Simulation summary

DFT-r2SCAN run on monoclinic Ga₂O₃, neutral Ga vacancy (V_{Ga}) finished: change of the net moment by a vacancy = 1 μB
DFT-r2SCAN run on AlFe₅Si₄ (P2₁, no. 4) finished: density = 6.17 g/cm³, energy above competing phases = 41 meV/atom, cohesive energy = 4.82 eV/atom, states at Fermi level = 0.40 per eV per atom
DFT-r2SCAN run on Y₂Ge₂O₇ (C2/m, no. 12) finished: density = 4.66 g/cm³, energy above competing phases = 23 meV/atom, cohesive energy = 6.09 eV/atom
DFT-r2SCAN run on In₄RhCa (Pmma, no. 51) finished: net magnetic moment = 0.00 μB/atom
DFT-HSE06 run on beta-VTeO4 (P21/c) finished: computed band gap = 3.62 eV
DFT-r2SCAN run on C₂SO₄F₄ (P2₁/c, no. 14) finished: electronic permittivity by r2SCAN = 2.08
r²SCAN+rVV10 run on In2GeTe4 (I-4) finished: formation energy = -0.22 eV/atom
DFT-r2SCAN run on PbGeO₃ (R-3, no. 148) finished: depth of the self-trapped hole's level = 1.29 eV, hole self-trapping energy = 0.41 eV
DFT-r2SCAN run on BaGa2As2 (P21/c) finished: computed least direct gap = 1.58 eV
r²SCAN+rVV10 run on ZrK₂Te₃ (P2₁/c, no. 14), (010) slab finished: surface energy = 0.29 J/m2
DFT-r2SCAN run on UHf4N5 (R-3m), neutral N vacancy, N-rich finished: formation energy = 3.43 eV
DFT-r2SCAN run on Y₂GeAs (Cmcm, no. 63) finished: computed band gap = 0.00 eV